ZrTi2Pd (P4/mmm) by HISS → density of states within about 0.2 eV of the Fermi level 0.883 states/eV per atom, mean Fermi velocity 3.347 10⁵ m/s
Na2LaO6I (R-3) by GGA-PBEsol (remark: without LO-TO splitting) → highest zone-center phonon 730 cm-1
C3N3Nb4Ta2 (P3m1, trigonal) by MACE-MPA-0 (machine-learned potential) → lowest optical phonon at the zone centre (negative if imaginary) 68.16 cm⁻¹
HfO4Zn2 (C2/m, monoclinic), +1% isotropic strain within the (010) plane by HSE06 → longest distance from Zn to its first shell of neighbours 2.066 Å, strain normal to the (010) plane -0.670 %